DFT results

Calculations on KRb3Pd2O4 in Cm, #8 with SevenNet-l3i5+D3(BJ) (machine-learned potential) yield an atomic volume of 17.8 Å³/atom.